Calculated properties

According to r2SCAN, Zr3Ga2 on c-BN(001) has an interface energy E_int of 3.19 J m⁻². At the r2SCAN+rVV10 level, hexagonal MnAs(10-11) grown on cubic CoSi2(111) shows a work of separation (WoS) of 2.22 J m⁻², a shortest nearest-neighbour distance across the interface of 2.35 Å and a contact potential difference Φ(MnAs) − Φ(CoSi2) of -1.66 eV. According to r2SCAN, the a-HfO2/MoTi interface (remark: a learned potential made the glass) has a work function of the separated electrode of 3.705 eV and a W_sep (unrelaxed) of 3.559 J m⁻². At the r2SCAN with HSE06 band edges level, the interface between PtGe and AlGaN2(000-1) (remark: this method failed its lab check) shows an n-type SBH of 1.99 eV and a p-type SBH of 2.20 eV.